Simulation summary

RbAgHfTe3 in P21/m; DFT-HSE06; calculated band-gap energy: 0.83 eV
alpha-MnMoO4 in C2/m; HSE06, on the structure from r2SCAN+U+rVV10; high-frequency dielectric constant ε_∞: 3.72
orthorhombic ReNi2(013) surface in Immm, #71, spin polarisation off; DFT-r2SCAN; surface energy per unit area: 2.81 J m⁻²
monoclinic Ba2TiO4 (barium orthotitanate) in P21/c, #14, (011) surface plane; r2SCAN+rVV10; surface energy per unit area: 0.85 J m⁻²
CuHgSI in Pna21; DFT-r2SCAN; net spin moment: 0.00 μ_B/atom
cubic PtIn6Ge2O9 in Fm-3m, #225; HSE06 with spin-orbit coupling; conduction-band density of states mass m_d* on the n-type side: 0.78 m_e; calculated E_g^dir − E_g: 0.08 eV
tetragonal Tl2MgSnTe4 in I-42m, #121; r2SCAN+rVV10 with independent particles and HSE06's gap, at long wavelengths; long-wavelength birefringence in the independent-particle approximation: 0.087; static refractive index in the independent-particle approximation: 3.26
rhombohedral La2MgNiO6 in R-3, #148; BSE on r2SCAN; X-ray linear dichroism (XLD) at the oxygen K edge: 0.10 Mb; energy of the first O K-edge peak below the conduction band minimum (BSE): 1.5 eV